Q: What does r²SCAN give for Ag3SnCl2F6 (space group C2/m)?
A: The ⟨ωph⟩ is 200 cm-1, the ΘD from the first moment of the phonon DOS is 384 K, the largest gap in the phonon spectrum is 129 cm-1, the zero-point energy is 37.3 meV/atom and the specific heat cv at 298 K is 0.429 kJ/(kg K).

Q: What does r²SCAN give for Mn2TiS4 (space group Imma)?
A: The Mn-projected ⟨ωph⟩ is 157 cm-1, the Ti-projected ⟨ωph⟩ is 173 cm-1 and the S-projected ⟨ωph⟩ is 233 cm-1.

Task: estimate the r²SCAN result for Sr3CrN3 (space group P63/m).
Answer: Sr-projected ⟨ωph⟩ 124 cm-1, Cr-projected ⟨ωph⟩ 348 cm-1 and N-projected ⟨ωph⟩ 432 cm-1

Q: What does r²SCAN give for AgCuGeSe3 (space group Cc)?
A: The ⟨ωph⟩ is 137 cm-1, the ΘD from the first moment of the phonon DOS is 262 K, the largest gap in the phonon spectrum is 22 cm-1, the zero-point energy is 25.4 meV/atom and the specific heat cv at 298 K is 0.297 kJ/(kg K).

Task: estimate the r²SCAN result for Ca5Al2P6 (space group Pbam).
Answer: Ca-projected ⟨ωph⟩ 179 cm-1, Al-projected ⟨ωph⟩ 286 cm-1 and P-projected ⟨ωph⟩ 247 cm-1

Task: estimate the r²SCAN result for potassium hexafluorozirconate (space group C2/c).
Answer: K-projected ⟨ωph⟩ 133 cm-1, Zr-projected ⟨ωph⟩ 247 cm-1 and F-projected ⟨ωph⟩ 289 cm-1

Q: What does r²SCAN give for La3ZnAlS7 (space group P63)?
A: The La-projected ⟨ωph⟩ is 104 cm-1, the Zn-projected ⟨ωph⟩ is 156 cm-1, the Al-projected ⟨ωph⟩ is 336 cm-1 and the S-projected ⟨ωph⟩ is 231 cm-1.

Q: What does r2SCAN+rVV10 give for Tl6SI4 (space group P4/mnc)?
A: The Tl-projected ⟨ωph⟩ is 44 cm-1, the S-projected ⟨ωph⟩ is 168 cm-1 and the I-projected ⟨ωph⟩ is 62 cm-1.

Q: What does r²SCAN give for In3GeO6 (space group Cmc21)?
A: The ⟨ωph⟩ is 305 cm-1, the ΘD from the first moment of the phonon DOS is 585 K, the largest gap in the phonon spectrum is 117 cm-1, the zero-point energy is 56.7 meV/atom and the specific heat cv at 298 K is 0.396 kJ/(kg K).

Task: estimate the r2SCAN+rVV10 result for Ba2Sb (space group I4/mmm).
Answer: Ba-projected ⟨ωph⟩ 64 cm-1 and Sb-projected ⟨ωph⟩ 80 cm-1

Q: What does r²SCAN give for AuCrSe4 (space group P2/m)?
A: The Au-projected ⟨ωph⟩ is 111 cm-1, the Cr-projected ⟨ωph⟩ is 221 cm-1 and the Se-projected ⟨ωph⟩ is 154 cm-1.

Q: What does r2SCAN+U give for Mg2Mn2Ta2O9 (space group P-3c1)?
A: The Mg-projected ⟨ωph⟩ is 314 cm-1, the Mn-projected ⟨ωph⟩ is 189 cm-1, the Ta-projected ⟨ωph⟩ is 181 cm-1 and the O-projected ⟨ωph⟩ is 448 cm-1.

Task: estimate the r²SCAN result for KNaCdO2 (space group C2/c).
Answer: K-projected ⟨ωph⟩ 116 cm-1, Na-projected ⟨ωph⟩ 216 cm-1, Cd-projected ⟨ωph⟩ 123 cm-1 and O-projected ⟨ωph⟩ 318 cm-1

Q: What does r2SCAN+rVV10 give for Hg3CdSe4 (space group Pmn21)?
A: The ⟨ωph⟩ is 106 cm-1, the ΘD from the first moment of the phonon DOS is 204 K, the largest gap in the phonon spectrum is 33 cm-1, the zero-point energy is 19.8 meV/atom and the specific heat cv at 298 K is 0.188 kJ/(kg K).

Task: estimate the r²SCAN result for Bi2W3O10(TeO3)2 (space group C2/c).
Answer: Bi-projected ⟨ωph⟩ 96 cm-1, W-projected ⟨ωph⟩ 197 cm-1, Te-projected ⟨ωph⟩ 179 cm-1 and O-projected ⟨ωph⟩ 440 cm-1

Q: What does r²SCAN give for La5B4N9 (space group Pbcm)?
A: The La-projected ⟨ωph⟩ is 129 cm-1, the B-projected ⟨ωph⟩ is 822 cm-1 and the N-projected ⟨ωph⟩ is 516 cm-1.

Q: What does r2SCAN+U give for NiScTeO6 (space group P42nm)?
A: The Ni-projected ⟨ωph⟩ is 273 cm-1, the Sc-projected ⟨ωph⟩ is 277 cm-1, the Te-projected ⟨ωph⟩ is 240 cm-1 and the O-projected ⟨ωph⟩ is 453 cm-1.

Q: What does r²SCAN give for Na3VO4·3H2O (space group R3)?
A: The Na-projected ⟨ωph⟩ is 191 cm-1, the V-projected ⟨ωph⟩ is 411 cm-1, the O-projected ⟨ωph⟩ is 402 cm-1 and the H-projected ⟨ωph⟩ is 1694 cm-1.

Q: What does r2SCAN+rVV10 give for C4H14F5N2Sc (space group Ibam)?
A: The N-projected ⟨ωph⟩ is 735 cm-1, the H-projected ⟨ωph⟩ is 1740 cm-1, the Sc-projected ⟨ωph⟩ is 305 cm-1, the C-projected ⟨ωph⟩ is 815 cm-1 and the F-projected ⟨ωph⟩ is 245 cm-1.

Q: What does r²SCAN give for CuGaSeS (space group Cc)?
A: The Cu-projected ⟨ωph⟩ is 119 cm-1, the Ga-projected ⟨ωph⟩ is 177 cm-1, the Se-projected ⟨ωph⟩ is 167 cm-1 and the S-projected ⟨ωph⟩ is 280 cm-1.

Q: What does r²SCAN give for BaY2PtO5 (space group P4/mbm)?
A: The Ba-projected ⟨ωph⟩ is 99 cm-1, the Y-projected ⟨ωph⟩ is 184 cm-1, the Pt-projected ⟨ωph⟩ is 159 cm-1 and the O-projected ⟨ωph⟩ is 388 cm-1.

Task: estimate the r²SCAN result for BaSrMg2Si2 (space group P4mm).
Answer: Ba-projected ⟨ωph⟩ 84 cm-1, Sr-projected ⟨ωph⟩ 93 cm-1, Mg-projected ⟨ωph⟩ 220 cm-1 and Si-projected ⟨ωph⟩ 211 cm-1

Q: What does r²SCAN give for CrON (space group C2/m)?
A: The Cr-projected ⟨ωph⟩ is 323 cm-1, the O-projected ⟨ωph⟩ is 480 cm-1 and the N-projected ⟨ωph⟩ is 654 cm-1.

Task: estimate the r²SCAN result for BaLa2PtO5 (space group P4/mbm).
Answer: Ba-projected ⟨ωph⟩ 81 cm-1, La-projected ⟨ωph⟩ 141 cm-1, Pt-projected ⟨ωph⟩ 151 cm-1 and O-projected ⟨ωph⟩ 357 cm-1